{"formula": "w-Al0.67Sc0.33N(0001) capacitor (Au(111) electrodes, shorted, V = 0)", "case": "8 cation planes thick, ordered alloy with zigzag chains of the rarer cation, fcc Au strained to fit the film, abrupt single-domain model, at the interface that the polarization points away from", "xc": "r²SCAN+rVV10", "remark": "not checked against measurements; an electrode reconstructed", "2D density of N(film)···Au(electrode) close contacts [per nm²]": 7.2, "shortest contact distance between film N and electrode Au atoms [Å]": 2.21, "mean separation of film N and electrode Au atoms in contact across the interface [Å]": 2.23, "2D density of Sc(film)···Au(electrode) close contacts [per nm²]": 3.6, "shortest contact distance between film Sc and electrode Au atoms [Å]": 2.89, "mean separation of film Sc and electrode Au atoms in contact across the interface [Å]": 2.89}